{"compound": "cubic FeBaO3", "space_group": "Pm-3m", "method": "PBEsol+DMFT", "long-time d-shell moment in the paramagnet (maximum over sites) [Bohr magnetons]": 3.808, "maximum instantaneous local moment of a d shell [Bohr magnetons]": 3.964}
{"compound": "Au6ZrSc", "space_group": "P4/mmm", "method": "vdW-DF3-opt1", "remark": "doubtful: it includes the strain energy of another functional's geometry", "formation energy [eV atom⁻¹]": -0.38}
{"compound": "In2AuNi", "space_group": "P-3m1", "method": "PET-OMat-S (machine-learned potential)", "remark": "without LO-TO splitting", "highest-frequency Γ mode without LO–TO splitting [cm⁻¹]": 197}
{"compound": "RuInAgH6", "space_group": "P312", "system": "in the unit cell of KInRuH6", "method": "optB88-vdW", "remark": "doubtful: a control may not isolate what it is meant to, or may not be quite as described", "computed bandgap [eV]": 0.00}
{"compound": "SnAu4Pd", "space_group": "C2/m", "method": "BEEF-vdW", "formation energy [eV atom⁻¹]": -0.12}
{"compound": "Li2CsAsBr6", "space_group": "R-3", "method": "optB88-vdW", "minimum optical phonon frequency ω_min at the Γ point (imaginary modes negative) [cm⁻¹]": 37.09}
{"compound": "SnS2", "space_group": "R-3m", "method": "HSE06+D3(BJ)", "computed bandgap [eV]": 1.91, "measured": "SnS2 (P-3m1): band gap 2.31 eV"}
{"compound": "SnAl7Ba2", "space_group": "P-4m2", "system": "in the unit cell of Ba2Al7Ge", "method": "DFT-r2SCAN", "average nearest-neighbour interatomic distance [Å]": 2.849, "Sn-site bond length averaged over the 4 nearest neighbours [Å]": 2.751}
{"compound": "AuYSrSeTe2", "space_group": "Cmcm", "method": "SevenNet-0 (machine-learned potential)", "formation energy [eV atom⁻¹]": -1.32}
{"compound": "ZrHfY", "space_group": "P3m1", "method": "rev-vdW-DF2", "average DOS within approximately ±0.2 eV of the Fermi level [states/eV per atom]": 1.536, "avg. Fermi velocity vF [10⁵ m/s]": 2.859}
{"compound": "LaCuO2", "space_group": "P63/mmc", "system": "+1% biaxial strain in the (0001) plane", "method": "DFT-r2SCAN", "minimum optical phonon frequency ω_min at the Γ point (imaginary modes negative) [cm⁻¹]": 34.35, "mean phonon thermal conductivity κph at a temperature of 300 K [W/mK]": 11.68, "lattice thermal conductivity perpendicular to the c axis at 300 K [W/mK]": 10.97, "κL,c(300 K) [W/mK]": 13.09, "isotopically pure lattice thermal conductivity κ_pure at 300 K, averaged over x, y and z [W/mK]": 11.72}
{"compound": "NbTa2CN2", "space_group": "Pm", "method": "HSE03+SOC", "computed bandgap [eV]": 0.00}
{"compound": "NiCuIn4", "space_group": "P4/mmm", "method": "DFT-PBEsol", "remark": "without LO-TO splitting", "highest-frequency Γ mode without LO–TO splitting [cm⁻¹]": 196}
{"compound": "Sc2S3", "space_group": "C2/c", "method": "DFT-PBEsol", "Debye temperature from elastic constants [K]": 452.4}
{"compound": "K3F2Br", "space_group": "Immm", "system": "uniaxially strained by +3% along [100]", "method": "DFT-r2SCAN", "remark": "without LO-TO splitting", "highest-frequency Γ mode without LO–TO splitting [cm⁻¹]": 234}
{"compound": "Zn3MgO4", "space_group": "P-4m2", "method": "BLYP", "cell volume per atom [Å³/atom]": 12.6}
{"compound": "ZnGaInO4", "space_group": "R3m", "method": "DFT-HSE06", "computed bandgap [eV]": 3.00, "measured": "ZnGaInO4 (R-3m): band gap 3.5 eV (single crystal)"}
{"compound": "Al2ZnCu4Ti", "space_group": "P4/mmm", "method": "MACE-MPA-0 (machine-learned potential)", "formation energy [eV atom⁻¹]": -0.21}
{"compound": "AlNi6Nb", "space_group": "P-6m2", "method": "SevenNet-l3i5 (machine-learned potential)", "minimum optical phonon frequency ω_min at the Γ point (imaginary modes negative) [cm⁻¹]": 117.1}
{"compound": "GaCuAg2F6", "space_group": "C2/m", "method": "PET-MAD-S 1.6 (machine-learned potential)", "remark": "without LO-TO splitting", "highest-frequency Γ mode without LO–TO splitting [cm⁻¹]": 576}
{"compound": "NiPt2Mo", "space_group": "P4/mmm", "method": "DFT-r2SCAN", "formation energy [eV atom⁻¹]": -0.10}
{"compound": "Ni2SrSi2N", "space_group": "I4/mmm", "system": "uniaxially strained by +2% along [100]", "method": "MACE-MPA-0 (machine-learned potential)", "energy difference ΔE with respect to the unstrained lattice [meV per atom]": 2.010, "σ_uniaxial (tensile > 0) [GPa]": 2.187}
{"compound": "Rb2NaBeF6", "space_group": "Fm-3m", "method": "DFT-r2SCAN", "minimum optical phonon frequency ω_min at the Γ point (imaginary modes negative) [cm⁻¹]": 105.4}
{"compound": "RuTi2Ta", "space_group": "P4/mmm", "method": "DFT-r2SCAN", "average DOS within approximately ±0.2 eV of the Fermi level [states/eV per atom]": 0.865, "avg. Fermi velocity vF [10⁵ m/s]": 3.893, "unscreened plasma energy averaged over polarisation directions [eV]": 5.062, "ab-plane unscreened plasma frequency [eV]": 5.702, "Drude plasma frequency for light polarized along c [eV]": 3.441, "bulk resistivity × MFP, directional mean [10⁻¹⁶ Ω m²]": 8.759}
{"compound": "AlInGa2O6", "space_group": "Cm", "method": "DD-r2SCANH", "computed bandgap [eV]": 5.39}
{"compound": "V2TiC2", "space_group": "R-3m", "method": "PET-MAD-S 1.6 (machine-learned potential)", "formation energy [eV atom⁻¹]": -0.76}
{"compound": "nine-layer rhombohedral RuBaO3", "system": "uniaxial strain ∥ [11-20]: -3.6%, transverse dimensions constant", "method": "PET-OMat-S (machine-learned potential)", "energy difference ΔE with respect to the unstrained lattice [meV per atom]": 10.39, "σ_uniaxial (tensile > 0) [GPa]": -6.869}
{"compound": "Zr4YO9", "space_group": "P1", "system": "under 7.5 GPa pressure", "method": "r2SCAN+D3(BJ)", "cell volume per atom [Å³/atom]": 11.7}
{"compound": "Sc4O4IBr3", "space_group": "Cm", "method": "rVV10", "average electron effective mass [m_0]": 2.46}
{"compound": "rhombohedral Bi", "space_group": "R-3m", "system": "-1.5% uniaxial strain along [1-100]", "method": "DFT (LDA)", "minimum optical phonon frequency ω_min at the Γ point (imaginary modes negative) [cm⁻¹]": 62.98}
{"compound": "CdBeSe2", "space_group": "I-42d", "method": "DFT (LDA)", "formation energy [eV atom⁻¹]": -0.66}
{"compound": "MgGa2Si2", "space_group": "I4/mmm", "method": "DFT-HSE06", "average DOS within approximately ±0.2 eV of the Fermi level [states/eV per atom]": 0.310}